Computed values

tetragonal ZrAl2 (space group I4_1/amd)
functional: r²SCAN
magnetic moment per atom: 0.00 μB per atom

Mo6NiZn3N2 (space group P21), compare: mixture
functional: LDA against the same mixture relaxed again
formation energy with respect to competing phases (LDA): -3 meV/atom

monoclinic PbTiO4 (space group C2/c)
functional: HSE06
theoretical band gap E_g: 2.84 eV

orthorhombic DyGaO3 (space group Pnma)
functional: r²SCAN
shear modulus μ: 95 GPa
Young's modulus E: 248 GPa

tetragonal MgHgGeTe4 (space group I-4)
functional: r2SCAN+rVV10
volumetric mass density: 5.86 g/cm³
E_compound − E_competing phases: 31 meV/atom
cohesive energy of the solid: 2.70 eV/atom

orthorhombic KNd2CuS4 (space group Cmcm)
functional: HSE06
remark: 4f levels left out
theoretical band gap E_g: 1.80 eV

monoclinic Bi2O3(SeO4) (space group P2_1/c)
functional: r2SCAN+rVV10
shear modulus μ: 26 GPa
Young's modulus E: 66 GPa

monoclinic PtCO3 (space group P2_1/m)
functional: HSE06+D3
theoretical band gap E_g: 2.16 eV